Computed values

At the RPBE//rev-vdW-DF2 level, atomic I adsorbed on Si-terminated TaSi2(10-12) precovered with 3.9 N(CH3)2 per nm² (1.53 nm² cell) (remark: the same calculation in rev-vdW-DF2 missed its lab check on clean surfaces; the surface itself rearranges) shows an adsorption energy penalty vs. the clean surface (positive = weaker binding) of 0.43 eV.
According to RPBE//rev-vdW-DF2, CH3CH2O on chd-precovered Ru(0001) (1.9 chd/nm²) (1.59 nm² cell, chd: 1,3-cyclohexadiene) (remark: the same calculation in rev-vdW-DF2 missed its lab check on clean surfaces; the clean surface's cell may differ in width) has an adsorption energy penalty vs. the clean surface (positive = weaker binding) of 0.27 eV.
According to RPBE//rev-vdW-DF2, CH2CH2I adsorbed on Ir(111) precovered with 1.9 (Cp) per nm² (1.61 nm² cell) (remark: the same calculation in rev-vdW-DF2 missed its lab check on clean surfaces; the layer has a lower arrangement that the search missed; the clean surface's cell may differ in width) has an adsorption energy penalty vs. the clean surface (positive = weaker binding) of 0.50 eV.
According to optB88-vdW//rev-vdW-DF2, Si* on Mo(110) with 11.4 pre-adsorbed Si* per nm² (surface cell area 1.75 nm²) (remark: the same calculation in rev-vdW-DF2 missed its lab check on clean surfaces; the clean surface's cell may differ in width) has an adsorption energy penalty vs. the clean surface (positive = weaker binding) of 0.41 eV.
According to r2SCAN+rVV10//rev-vdW-DF2, CH3 adsorbed on Si-terminated CoSi2(111) precovered with 2.7 Me-amd per nm² (1.49 nm² cell, Me-amd: N,N'-dimethylacetamidinate) (remark: the same calculation in rev-vdW-DF2 missed its lab check on clean surfaces; the layer has a lower arrangement that the search missed; the clean surface's cell may differ in width) has an adsorption energy penalty vs. the clean surface (positive = weaker binding) of 0.10 eV.
At the rev-vdW-DF2 level, SiH3SiHSiH3 adsorbed on Si-terminated IrSi(011) (axes b < a < c) precovered with 7.6 Si per nm² (1.57 nm² cell) (remark: this method missed its lab check on clean surfaces; an adsorbate has partly split; an adsorbed state may be short-lived) shows an adsorption energy penalty vs. the clean surface (positive = weaker binding) of 1.09 eV.
At the RPBE//rev-vdW-DF2 level, CH3 adsorbed on Al-terminated RuAl(100) precovered with 1.9 dmbd per nm² (1.61 nm² cell, dmbd: 2,3-dimethylbutadiene) (remark: the same calculation in rev-vdW-DF2 missed its lab check on clean surfaces; the clean surface's cell may differ in width) shows an adsorption energy penalty vs. the clean surface (positive = weaker binding) of 0.09 eV.
At the rev-vdW-DF2 level, Ti(CH3CH(CH3)O)4 adsorbed on Si-terminated C54-TiSi2(111) precovered with 3.3 N(CH3)2 per nm² (surface cell area 1.82 nm²) (remark: this method missed its lab check on clean surfaces; it binds differently on the clean surface) shows an adsorption energy penalty vs. the clean surface (positive = weaker binding) of 1.07 eV.